amorphous phase of In-Ga-Zn-O with 1:3:6 cation stoichiometry, O atom (bonded to 1 Ga and 3 Zn; 3.89 Å from the defect) at an O vacancy holding two H (charge 0; as two H on metals; the missing O was bonded to 1 In, 1 Ga and 1 Zn; nearest metals Ga at 2.2 Å, Zn at 2.2 Å, In at 2.3 Å, Zn at 3.3 Å and Zn at 3.5 Å)
functional: r²SCAN
remark: such values missed their lab check; a learned potential made the glass
¹⁷O C_Q: -2.50 MHz
quadrupole asymmetry parameter η: 0.81

amorphous phase of In-Ga-Zn-O with 2:1:3 cation stoichiometry, O atom (bonded to 2 In and 2 Zn; to 3 In and 2 Zn without the defect; 2.69 Å from the defect) at an O vacancy (charge +2; the missing O was bonded to 1 In and 2 Zn; nearest metals Zn at 2.2 Å, Zn at 2.3 Å, In at 2.4 Å, Zn at 3.1 Å and In at 3.1 Å)
functional: HSE06 on r²SCAN geometries
remark: such values missed their lab check; a learned potential made the glass
¹⁷O C_Q: -2.49 MHz

amorphous-phase Ga2O3, O atom (bonded to 3 Ga; 3.06 Å from the defect) at interstitial H (charge -1; as a hydroxyl; nearest metals Ga at 2.4 Å, Ga at 2.6 Å, Ga at 2.7 Å, Ga at 2.8 Å and Ga at 2.9 Å)
functional: HSE06 on r²SCAN geometries
remark: such values missed their lab check; a learned potential made the glass; metals trap two of the electrons, and in HSE06 such forms are almost never as stable as charge +1; includes a lasting rearrangement of the glass
¹⁷O C_Q: 6.26 MHz

amorphous InGaZnO4 generated with a cooling rate of 3 K/ps, O atom (bonded to 2 Ga and 2 Zn; to 1 Ga and 2 Zn without the defect; 2.33 Å from the defect) at an O vacancy holding one H (charge +1; as H on metal; the missing O was bonded to 2 Ga and 2 Zn; nearest metals Zn at 1.6 Å, Zn at 2.2 Å, Ga at 2.3 Å, Ga at 2.6 Å and Ga at 3.5 Å)
functional: LAK on r²SCAN geometries
remark: such values missed their lab check; a learned potential made the glass
¹⁷O C_Q: -1.21 MHz

amorphous phase of In-Ga-Zn-O with 1:1:2 cation stoichiometry, O atom (bonded to 1 In and 2 Zn; 3.55 Å from the defect) at interstitial H (charge -1; as a hydroxyl; nearest metals In at 2.5 Å, In at 2.6 Å, Zn at 2.6 Å, Zn at 2.8 Å and In at 2.9 Å)
functional: r²SCAN
remark: such values missed their lab check; a learned potential made the glass; metals trap two of the electrons, and in HSE06 such forms are almost never as stable as charge +1
¹⁷O C_Q: -1.98 MHz
quadrupole asymmetry parameter η: 0.10

amorphous phase of In-Ga-Zn-O with 3:1:2 cation stoichiometry, O atom (bonded to 1 In, 1 Ga and 1 Zn; 3.29 Å from the defect) at an O vacancy (charge 0; the missing O was bonded to 3 In; nearest metals In at 1.3 Å, In at 1.9 Å, In at 2.6 Å, In at 3.6 Å and Zn at 3.8 Å)
functional: LAK on r²SCAN geometries
remark: such values missed their lab check; a learned potential made the glass; the sign means little, as η is near 1
¹⁷O C_Q: -3.00 MHz

amorphous phase of In-Ga-Zn-O with 4:2:3 cation stoichiometry, O atom (bonded to 1 In and 2 Ga; 3.37 Å from the defect) at an O vacancy (charge 0; the missing O was bonded to 2 In and 2 Ga; nearest metals Ga at 1.5 Å, Ga at 1.9 Å, In at 2.4 Å, In at 2.5 Å and Zn at 3.5 Å)
functional: r²SCAN
remark: such values missed their lab check; a learned potential made the glass; it may ionize in a larger cell
¹⁷O C_Q: -4.49 MHz
quadrupole asymmetry parameter η: 0.77

amorphous In-Ga-Zn oxide (In:Ga:Zn = 2:1:1), O atom (bonded to 3 Ga; 3.43 Å from the defect) at an O vacancy holding one H (charge +1; as H on metal; the missing O was bonded to 2 In, 1 Ga and 1 Zn; nearest metals In at 2.1 Å, Zn at 2.2 Å, In at 2.2 Å, Ga at 2.5 Å and Zn at 3.0 Å)
functional: HSE06 on r²SCAN geometries
remark: such values missed their lab check; a learned potential made the glass
¹⁷O C_Q: 5.25 MHz